We ran r2SCAN on Fe14 Ga1 Mo1 [Cmmm] and found that its average Bader volume of Mo is 14.6 Å^3, its average Bader volume of Fe is 11.8 Å^3 and its average Bader volume of Ga is 13.1 Å^3.
When Y2ZnSe4 spinel is calculated with r²SCAN+rVV10, the average Bader volume of Y is 14.9 Å^3, the average Bader volume of Zn is 15.4 Å^3 and the average Bader volume of Se is 35.1 Å^3.
We ran r2SCAN on Bi1 Cu2 O4 [Fddd] and found that its d ln M/d ln V is -0.20 and its bulk modulus is 78.9 GPa.
When K4La3NpTe8 [R-3m] is calculated with r²SCAN+rVV10 shifted to the HSE06 gap, the calculated excess of the optical onset over the energy gap is 0.18 eV, the direct absorption onset at α = 10 μm⁻¹ is 2.73 eV, the direct optical absorption coefficient α at λ = 589 nm is 1.9 per μm and the ideal solar cell efficiency for a 0.5 μm thick absorber with direct absorption only is 22.5 %.